{"compound": "amorphous In-Ga-Zn oxide (In:Ga:Zn = 1:3:2)", "system": "O atom (bonded to 1 In, 1 Ga and 1 Zn; 2.62 Å from the defect) at an O vacancy holding two H (charge 0; as two H on metals; the missing O was bonded to 2 Ga and 1 Zn; nearest metals Ga at 1.9 Å, Ga at 2.0 Å, Zn at 2.2 Å, Ga at 3.1 Å and Ga at 3.2 Å)", "method": "r2SCAN", "remark": "not checked against measurements; a learned potential made the glass; with the core hole its sign may differ", "initial-state O 1s binding-energy shift (relative to its element's mean in the defect-free film) [eV]": -0.22, "initial-state O 1s binding-energy shift (relative to the same atom without the defect) [eV]": -0.16}
{"compound": "amorphous In-Ga-Zn oxide (In:Ga:Zn = 2:1:1)", "system": "Zn atom (neighbours O at 1.89, 2.11, 2.15 and 2.15 Å; H at 1.85 Å; nearest metal Ga at 2.89 Å; 1.85 Å from the defect) at an O vacancy holding two H (charge +2; as one H on metal and a hydroxyl; the missing O was bonded to 2 In and 2 Zn; nearest metals Zn at 1.9 Å, In at 2.2 Å, In at 2.2 Å, Zn at 2.6 Å and Zn at 3.5 Å)", "method": "r2SCAN ΔSCF", "remark": "not checked against measurements; a learned potential made the glass; without the cell's charged background, about 0.2 eV higher per unit of positive charge", "core-level Zn 2p binding-energy shift (relative to its element's mean in the defect-free film) [eV]": 0.51}
{"compound": "substrate-free Hf0.5Zr0.5O2 film 8 cation layers thick, cut parallel to the (011) plane of the monoclinic P21/c crystal", "system": "hafnium planes alternating with zirconium planes, each surface carrying 3 NH in place of 3 O per 38 Å² cell", "method": "LDA on r2SCAN+rVV10 geometries", "remark": "not checked against measurements", "surface energy (mean of both faces, relative to the crystal and free NH3 and H2O at 0 K) [J/m2]": 2.9, "energy relative to the bulk monoclinic (P21/c) phase and free NH3 and H2O at 0 K [meV per cation]": 842.8, "energy change from the bare film (per O replaced by NH, taking up NH3 and giving off H2O, negative if favorable) [eV]": 0.873}
{"compound": "gas-phase DEA reaction IrO2I2 + e⁻ → IrO2I + I⁻", "method": "CCSD(T)//ωB97X-D3(BJ)", "remark": "not checked against measurements; some of this molecule's thresholds have a large triples correction", "thermochemical threshold energy at 0 K [eV]": -2.61}
{"compound": "clean copper (111) surface", "system": "reaction Mo(MeCp)(CO)2(NO) → Mo(MeCp)(CO)(NO)* + CO* (Mo(MeCp)(CO)2(NO) = dicarbonyl(methylcyclopentadienyl)(nitrosyl)molybdenum), supercell area 0.88 nm², p_gas = 10 Pa", "method": "transition-state theory on optB88-vdW//r2SCAN+rVV10", "remark": "r2SCAN+rVV10 missed its lab check on sticking probabilities; a lower path may exist; the saddle may be that of another motion; with estimated vibrations", "Arrhenius activation energy of the reaction from the adsorbed state (250 °C) [eV]": 0.38, "log10 of the rate constant of the reaction from the adsorbed state in s⁻¹ (250 °C)": 9.7, "log10 of the reverse rate constant in s⁻¹ (250 °C)": 4.7, "log10 of the forward rate per site in s⁻¹, ignoring the reverse reaction (250 °C)": 2.7}
{"compound": "amorphous InGaZnO4 generated with a cooling rate of 270 K/ps", "system": "O atom (bonded to 2 In and 1 Zn; 3.68 Å from the defect) at interstitial H (charge +1; as a hydroxyl; nearest metals Ga at 2.4 Å, In at 2.6 Å, In at 2.8 Å, Zn at 2.9 Å and Ga at 3.1 Å)", "method": "HSE06 on r2SCAN geometries", "remark": "such values missed their lab check; a learned potential made the glass", "quadrupole coupling C_Q of ¹⁷O [MHz]": 5.65}
{"compound": "t-zirconia", "system": "Gd on the Zr site (GdZr), using elemental reference phases for the atomic chemical potentials", "method": "HSE06", "remark": "a hybrid suits this metal reservoir poorly; the guest's 4f shell is frozen; not checked against measurements", "formation energy with Fermi level in mid gap [eV]": 1.00, "most stable charge with Fermi level in mid gap [e]": -1, "formation energy with Fermi level at valence band top (charge -1) [eV]": 3.87}
{"compound": "[TiCl3(OH)(H2O)2](aq) + H⁺(aq) + Cl⁻(aq) = [TiCl4(H2O)2](aq) + H2O", "method": "r2SCAN-D4/SMD//B3LYP-D4 with 12 explicit outer waters", "remark": "not checked against measurements, and ωB97M-V/SMD's mean absolute error on binding constants is 1.8 log units", "log10 of the equilibrium constant at 25 °C": -7.9}
{"compound": "the reaction RuO3* → RuO2* + O* on Ru(10-15)", "method": "RPBE//rev-vdW-DF2", "remark": "the barrier may be too low, as DFT didn't follow the whole path", "activation barrier from the adsorbed reactant [eV]": 0.15, "energy of the transition state relative to the gas-phase reactant [eV]": -4.67}
{"compound": "a-Si3N4 surface bearing 4.3 NH2 groups and 4.3 NH groups per nm²", "system": "reaction N-H* + Ru(tmm)(CO)3 → N-Ru(CO)3(tmm·H)* (Ru(tmm)(CO)3 = tricarbonyl(trimethylenemethane)ruthenium) at a full inhibitor layer of butanoic acid (bound by nPrCOOH + NH2* → C4H7O2* + NH3; 4.3 per nm²), 1.16 nm² supercell", "method": "r2SCAN+rVV10", "remark": "not checked against measurements; its edge-sharing tetrahedra may be unusually reactive; one patch of a glass that a learned potential made; the slab has a lower form", "reaction energy (from the separated reactants to the adsorbed products) [eV]": 1.68}
{"compound": "adsorbed Ta atom on Si-terminated Ta2Si(211) (CuAl2 type)", "system": "surface atoms displaced to the lowest-energy structure found in the as-cut cell", "method": "r2SCAN", "remark": "not checked against measurements; may include the magnetism of the slab's underside; uses lower magnetic states in which it wasn't relaxed; this form of the face wouldn't be stable in equilibrium", "effective formation energy (against the bulk, stoichiometric crystal at 300 °C) [eV]": 0.76}
{"compound": "Hg2Mg", "space_group": "I4/mmm, no. 139", "method": "PBEsol + Boltzmann transport with electron-phonon scattering", "remark": "the same calculation in r2SCAN missed its lab check on Hall coefficients for a constant mean free path", "ordinary weak-field Hall coefficient at 295 K (negative if electron-like) (field along a) [×10⁻¹⁰ m³/C]": -1.15, "ordinary weak-field Hall coefficient at 295 K (negative if electron-like) (field along c) [×10⁻¹⁰ m³/C]": -1.94, "ordinary weak-field Hall coefficient at 295 K (negative if electron-like) (averaged over directions) [×10⁻¹⁰ m³/C]": -1.41, "phonon-limited Hall mobility at 295 K (from the means over directions) [cm²/(V s)]": 12}